| Crystal | Symmetry | Theory | Result | experiment |
|---|---|---|---|---|
| Ca3Sc(BO3)3 | Ama2 | r²SCAN | enthalpy of formation -3.1 eV atom⁻¹ | - |
| 2H-WSe₂ | - | r²SCAN+D4 | net magnetic moment μ 0.0 μ_B/atom | - |
| Rh3 Ru1 Sr2 | R3̄m | PBEsol | maximum local magnetic moment 0.61 μB; magnetization 0.11 T; absolute DOS spin polarization at EF 11 %; E(lowest non-FM order) − E(FM) 10 meV per magnetic atom | - |
| Ca2HgF6 | P-3m1 | r²SCAN+rVV10 | enthalpy of formation -3.4 eV atom⁻¹ | - |
| Cs1 H1 | Cmcm | r²SCAN+rVV10 | calculated density 3.94 g/cm³; formation energy ΔEcp relative to the most competing phases 16 meV per atom; cohesive energy per atom 1.84 eV atom⁻¹ | Cs1 H1 (Fm-3m): cohesive energy = 82 kcal/mol (atomization energy per formula unit); Cs1 H1 (cubic, Fm-3m): density = 3.42 g/cm³ (298 K) |
| BaHgO2 | R-3m | r²SCAN | calculated density 6.44 g/cm³; formation energy ΔEcp relative to the most competing phases -171 meV per atom; cohesive energy per atom 3.82 eV atom⁻¹ | - |
| cubic Li₂S | - | strained cells' stresses (r²SCAN) | longitudinal elastic stiffness given to AMSET 89 GPa | - |
| Ag1 Br6 Rb2 Tl1 | P2₁/c | r²SCAN+rVV10 | calculated density 4.96 g/cm³; formation energy ΔEcp relative to the most competing phases -14 meV per atom; cohesive energy per atom 2.77 eV atom⁻¹ | - |
| C2 Ir1 Th1 | Amm2 | r²SCAN | enthalpy of formation -0.3 eV atom⁻¹ | - |
| Hg1 Sn1 Yb1 | P6₃mc | r²SCAN | calculated density 10.60 g/cm³; formation energy ΔEcp relative to the most competing phases -41 meV per atom; cohesive energy per atom 2.50 eV atom⁻¹; total DOS at the Fermi energy 0.23 per eV per atom | - |
| ilmenite CoMnO₃ | - | a learned potential, quasi-harmonic to first order, on a structure that the potential relaxed and DFT didn't | average linear thermal expansion coefficient at 300 K (machine-learning potential) 6.9 ppm/K; average coefficient of linear thermal expansion between 300 and 1000 K from a machine-learned interatomic potential 8.5 ppm/K; Grüneisen parameter γ at 300 K (MLIP) 1.25; (∂P/∂T)_V at 300 K from a machine-learned interatomic potential 3.97 MPa/K; lattice thermal expansion coefficient (1/a)(da/dT) at 300 K with an ML potential 6.1 ppm/K; coefficient of thermal expansion in the b direction at 300 K calculated with a machine learning interatomic potential 6.1 ppm/K | - |
| S1 Sb2 Se2 | R3̄m | r²SCAN | mean atomic volume 27 Å³ per atom | - |